| Formula | System | Theory | Remark | Lower end of the estimated range of log10 of the TiSi2(001) versus SiO2 uptake-rate ratio at 250 °C | Upper limit of log10 of the uptake rate on TiSi2(001) over that on SiO2 at 250 °C |
|---|---|---|---|---|---|
| clean C54 TiSi2(001) versus amorphous SiO2 with 4.1 OH groups per nm² | initial uptake of tricarbonyl(trimethylenemethane)ruthenium after the inhibitor butanal (100 Pa; a full layer wherever it stays), precursor at 10 Pa | transition-state theory on rev-vdW-DF2//r²SCAN+rVV10 (no better than guessing on published processes) | this method missed its lab check on sticking probabilities; first steps on ideal surfaces, not a film's selectivity; one patch of a glass that a learned potential made; the limits are for a further step that takes 1 s or no time; the reference surface relaxed to a lower form; the slab has a lower form; this approach missed its lab check on selectivity; uptake on TiSi2(001) is rough | -16.9 | -14.5 |